{"formula": "beta-Ga2O3", "sg": "C2/m", "case": "C on O's site next to Ca on Ga's site, charge 0, at a 6-fold site of Ga and a 3-fold site of O, C1 symmetry", "xc": "RPBE at r2SCAN's lattice", "C-O bond distance at the defect site [Å]": 1.426}
{"formula": "α-quartz silica", "case": "Ga(Si)-C(Si) associate, C1 geometry, q = -1", "xc": "r²SCAN", "smallest bond length r(C–O) at the defect centre [Å]": 1.331, "total spin magnetic moment [μ_B]": 0}
{"formula": "bare (110) face of RuAl", "case": "C atom (in CO; bonded to O, and to Ru of the surface) of reacted Co(CO)3(NO) (split into C2CoNO3 (on Al and Ru) and CO (on Ru)), 1.00 nm⁻² coverage", "xc": "r2SCAN+rVV10", "remark": "other products may be lower", "internuclear distance of the carbon-oxygen bond [Å]": 1.15, "C–Ru bond length to the surface [Å]": 1.87, "height along the surface normal, measured from the adsorbate-free slab's topmost heavy atom [Å]": 2.0}
{"formula": "dimerized Si(100) (2×1) fully covered by OH/H pairs, one per dimer, with the OH groups in line along one side of the row", "case": "C atom (in C5H8O2; bonded to O and 2 C, and to Si of the surface) of reacted acetylacetone (enol) (inserted into a surface Si-Si bond), 0.85 nm⁻² coverage", "xc": "r2SCAN+rVV10", "remark": "other products may be lower", "internuclear distance of the carbon-oxygen bond [Å]": 1.44, "min. C-C bond distance [Å]": 1.50, "largest bond length d(C–C) [Å]": 1.53, "C–Si bond length to the surface [Å]": 1.95, "height along the surface normal, measured from the adsorbate-free slab's topmost heavy atom [Å]": 0.1}
{"formula": "ruthenium (0001) bearing a complete H adlayer in the fcc positions", "case": "C atom (in C3H2CoNO4; bonded to O and Co; one of 3 alike) of reacted Co(CO)3(NO) (turned into C3HCoNO4 (with H from the slab, on H and Ru)), 0.99 nm⁻² coverage", "xc": "r2SCAN+rVV10", "remark": "other products may be lower", "internuclear distance of the carbon-oxygen bond [Å]": 1.14, "internuclear distance of the carbon-cobalt bond [Å]": 1.78, "height along the surface normal, measured from the adsorbate-free slab's topmost heavy atom [Å]": 3.6}
{"formula": "clean (110) surface of tungsten", "case": "C atom (bonded to O and Ru, and to 3 W of the surface; one of 3 alike) of intact adsorbed tricarbonyl(2,3-dimethylbutadiene)ruthenium, 0.88 nm⁻² coverage", "xc": "r2SCAN+rVV10", "remark": "at best metastable, as a reacted form is lower", "internuclear distance of the carbon-oxygen bond [Å]": 1.37, "internuclear distance of the carbon-ruthenium bond [Å]": 2.01, "min. C-W bond length (to surface) [Å]": 2.16, "longest C–W bond length to the surface [Å]": 2.30, "height along the surface normal, measured from the adsorbate-free slab's topmost heavy atom [Å]": 1.4}
{"formula": "bare monoclinic HfO2(001)", "case": "C atom (in C5H7O2; bonded to O and 2 C; one of 2 alike) of reacted acetylacetone (enol) (split into C5H7O2 (on Hf) and H (on O)), coverage 0.95 per nm²", "xc": "r2SCAN+rVV10", "remark": "the surface is metastable, as it has a lower form; other products may be lower", "internuclear distance of the carbon-oxygen bond [Å]": 1.29, "min. C-C bond distance [Å]": 1.39, "largest bond length d(C–C) [Å]": 1.49, "height along the surface normal, measured from the adsorbate-free slab's topmost heavy atom [Å]": 2.1}
{"formula": "Ir(111) with a quarter monolayer of O adsorbed at fcc hollows in a (2×2) pattern", "case": "C atom (bonded to O and 2 C) of intact adsorbed acetone, 0.98 nm⁻² coverage", "xc": "r2SCAN+rVV10", "internuclear distance of the carbon-oxygen bond [Å]": 1.24, "min. C-C bond distance [Å]": 1.48, "largest bond length d(C–C) [Å]": 1.49, "height along the surface normal, measured from the adsorbate-free slab's topmost heavy atom [Å]": 2.0}
{"formula": "Mo(110)-(2×1)-O (θ = 1/2, 3-fold hollow sites)", "case": "C atom (bonded to O and Co, and to 3 Mo of the surface; one of 2 alike) of intact adsorbed CoCp(CO)2, 0.89 nm⁻² coverage", "xc": "r2SCAN+rVV10", "internuclear distance of the carbon-oxygen bond [Å]": 1.31, "internuclear distance of the carbon-cobalt bond [Å]": 1.78, "min. C-Mo bond length (to surface) [Å]": 2.23, "longest C–Mo bond length to the surface [Å]": 2.30, "height along the surface normal, measured from the adsorbate-free slab's topmost heavy atom [Å]": 0.4}
{"formula": "clean CoSi2(111) with the surface stacking sequence Si/Co/Si", "case": "C atom (bonded to O and Co) of intact adsorbed CoCp(CO)2, 0.91 nm⁻² coverage", "xc": "r2SCAN+rVV10", "remark": "partly dissociated, with a bond stretched by over 18%", "internuclear distance of the carbon-oxygen bond [Å]": 1.14, "internuclear distance of the carbon-cobalt bond [Å]": 1.73, "height along the surface normal, measured from the adsorbate-free slab's topmost heavy atom [Å]": 2.4}
{"formula": "β-Si3N4(0001) with 6.0 NH2 and 6.0 NH per nm²", "case": "C atom (in CO; bonded to O, and to N and Si of the surface) of reacted CO (turned into CH2NO (with NH2 from the slab, on Si)), coverage 0.67 per nm²", "xc": "r2SCAN+rVV10", "remark": "other products may be lower", "internuclear distance of the carbon-oxygen bond [Å]": 1.23, "C–N bond length to the surface [Å]": 1.36, "C–Si bond length to the surface [Å]": 1.94, "height along the surface normal, measured from the adsorbate-free slab's topmost heavy atom [Å]": 0.3}
{"formula": "bare Pt(111)", "case": "C atom (in CO; bonded to O, and to 3 Pt of the surface) of the adsorbed product of the step Mo(CO)6 → Mo(CO)5* + CO*, coverage 0.94 per nm²", "xc": "r2SCAN+rVV10", "remark": "the program warned about the relaxation's electronic state; the product may have lower forms", "internuclear distance of the carbon-oxygen bond [Å]": 1.18, "min. C-Pt bond length (to surface) [Å]": 2.08, "longest C–Pt bond length to the surface [Å]": 2.09, "height along the surface normal, measured from the adsorbate-free slab's topmost heavy atom [Å]": 1.4}